According to r2SCAN, an O atom (bonded to 2 In and 1 Zn; 2.25 Å from the defect) at an O vacancy holding one H (charge -1; as H on metal; the missing O was bonded to 3 In and 1 Zn; nearest metals In at 1.7 Å, Zn at 2.0 Å, In at 2.5 Å, In at 2.7 Å and In at 2.8 Å) in amorphous InGaZnO4 of low density (5.53 g/cm³) (remark: such values missed their lab check; a learned potential made the glass; it may ionize in a larger cell; metals trap two of the electrons, and in HSE06 such forms are almost never as stable as charge +1; the sign means little, as η is near 1) has a nuclear quadrupole coupling constant C_Q of ¹⁷O of -3.02 MHz and a quadrupolar asymmetry of 0.94.
At the B2GP-PLYP-D3(BJ)//ωB97X-D3(BJ) level, the appearance of Te⁺ from gas-phase TeO under electron impact (co-products: O + 2 e⁻) (remark: not checked against measurements) shows a thermochemical onset at 0 K of 12.61 eV.
At the r2SCAN level, O interstitial in amorphous Ga-Zn-O (Ga:Zn = 1:2) (at a site where it rests at charge 0 as a peroxide ion, with O bonded to Zn at 1.97 Å, Zn at 2.04 Å, Zn at 2.20 Å, and O bonded to Zn at 2.01 Å, Ga at 2.20 Å, Zn at 2.50 Å, Fermi level at the conduction band minimum, against ½O2) (remark: a learned potential made the glass; not checked against measurements, and a related check on crystals missed; a single hole may be bound too weakly; one site in one model) shows a formation energy in charge state -1 of -0.34 eV.
According to r2SCAN, a Ga atom (neighbours O at 1.85, 1.86, 1.87 and 1.90 Å; nearest metal Zn at 3.00 Å; 4.74 Å from the defect) at an O vacancy (charge +1; the missing O was bonded to 1 Ga and 2 Zn; nearest metals Ga at 1.8 Å, Zn at 2.0 Å, Zn at 2.4 Å, Zn at 3.5 Å and Zn at 3.7 Å) in amorphous In-Ga-Zn-O (In:Ga:Zn = 1:1:2) (remark: not checked against measurements; a learned potential made the glass; this method's Ga and In couplings were 30 to 70% too small in two measured radicals; the isotropic part lacks core polarization; this form is never the stable one in HSE06) has an isotropic hyperfine parameter for ⁶⁹Ga of 25.4 MHz, a principal value of A(⁶⁹Ga) with the smallest magnitude of 23.9 MHz, a principal value of A(⁶⁹Ga) with the second-largest magnitude of 24.1 MHz and a ⁶⁹Ga hyperfine coupling A_zz (largest-magnitude principal value) of 28.3 MHz.